DFT results

We ran r²SCAN+rVV10 on C16H16N2O2 [P-1] and found that its calculated bandgap is 2.7 eV. When Mg2Ag [P-62m] is calculated with DFT-r2SCAN, the calculated bandgap is 0.0 eV. We ran DFT-HSE06 on Ba2PmPaS6 [P21/c] (remark: 4f levels left out) and found that its calculated bandgap is 3.2 eV. When ScNi4Cu [F-43m] is calculated with DFT-r2SCAN, the calculated bandgap is 0.0 eV. We ran DFT-HSE06 on KLuCoO3 [Cmcm] and found that its calculated bandgap is 3.5 eV. We ran DFT-HSE06 on Ba2CoMnAl2F14 [C2/c] and found that its calculated bandgap is 5.2 eV. When SnAs4Se7 [P-3m1] is calculated with DFT-HSE06, the calculated bandgap is 0.5 eV. When SrCa3Pd [Pm-3m] is calculated with DFT-r2SCAN, the calculated bandgap is 0.0 eV. We ran DFT-HSE06 on NdAgP4O12 [P21/c] (remark: 4f levels left out) and found that its calculated bandgap is 5.7 eV. When CaCdSi2O6 [P-1] is calculated with DFT-HSE06, the calculated bandgap is 5.3 eV. We ran DFT-r2SCAN on V4Ga2CN [P-3m1] and found that its calculated bandgap is 0.0 eV. When NbAsO4 [Pnna] is calculated with DFT-HSE06, the calculated bandgap is 3.7 eV. When Ca3MoN3 [P63/m] is calculated with DFT-HSE06, the calculated bandgap is 0.0 eV. When LaGaSe2 [P21/m] is calculated with DFT-HSE06, the calculated bandgap is 0.4 eV. We ran DFT-HSE06 on BaZn(CO3)2 [R-3] and found that its calculated bandgap is 5.9 eV. When Cs4InSbCl12 [P4/mmm] is calculated with r²SCAN+rVV10, the calculated bandgap is 1.3 eV.